With r2SCAN, we obtain for the Au-In compound Au₅In (space group R32) a density of states at the Fermi level with spin-orbit coupling of 0.30 per eV per atom.

With r2SCAN, we obtain for the Ta-Ga-Al compound Ta₂Ga₂Al (space group C2/c) a density of states at the Fermi level with spin-orbit coupling of 0.41 per eV per atom.

Calculations on the palladium gallium antimonide Pd₂GaSb (space group P2₁/c) with r2SCAN yield a density of states at the Fermi level with spin-orbit coupling of 0.29 per eV per atom.

With r²SCAN+rVV10, we obtain for CrSbS₂ (space group Pc) a density of states at the Fermi level with spin-orbit coupling of 0.16 per eV per atom.

With r²SCAN+rVV10, we obtain for the La-Co-Pt compound La₁₂Co₅Pt (space group C2/m) a density of states at the Fermi level with spin-orbit coupling of 0.93 per eV per atom and a spin-orbit-corrected cohesive energy E_coh of 4.50 eV per atom.

With r2SCAN, we obtain for HfVMo (space group Imma) a density of states at the Fermi level with spin-orbit coupling of 1.07 per eV per atom.

With r2SCAN, we obtain for Ca2IrGa3 (space group R-3m) a density of states at the Fermi level with spin-orbit coupling of 0.40 per eV per atom.

With r2SCAN, we obtain for the Sr-Au-Zn compound Sr₃Au₃Zn₈ (space group C2/m) a density of states at the Fermi level with spin-orbit coupling of 0.40 per eV per atom.

With r2SCAN, we obtain for the Sc-Au-Al compound ScAu₃Al (space group C2/m) a density of states at the Fermi level with spin-orbit coupling of 0.23 per eV per atom.

With r2SCAN, we obtain for the Y-Rh-Pt compound Y₂RhPt (space group Pmc2₁) a density of states at the Fermi level with spin-orbit coupling of 0.50 per eV per atom and a spin-orbit-corrected cohesive energy E_coh of 5.71 eV per atom.

Calculations on the Ta-Ga compound Ta₅Ga₃ (space group I4/mcm) with r2SCAN yield a density of states at the Fermi level with spin-orbit coupling of 0.56 per eV per atom.

With r2SCAN, we obtain for the palladium bismuth selenide Pd₃Bi₂Se₂ (space group C2/m) a density of states at the Fermi level with spin-orbit coupling of 0.32 per eV per atom.

With r2SCAN, we obtain for the lanthanum tin nitride La₉Sn₃N₂ (space group P3̄m1) a density of states at the Fermi level with spin-orbit coupling of 0.80 per eV per atom.

With r2SCAN, we obtain for the Pd-Pt-Sn compound Pd₄PtSn (space group Cmmm) a density of states at the Fermi level with spin-orbit coupling of 0.59 per eV per atom.

Calculations on RhTi3Te6 (space group R-3) with r2SCAN yield a density of states at the Fermi level with spin-orbit coupling of 0.55 per eV per atom.

Calculations on the Mg-Au-In compound Mg₅Au₃In (space group P6₃/mcm) with r2SCAN yield a density of states at the Fermi level with spin-orbit coupling of 0.24 per eV per atom.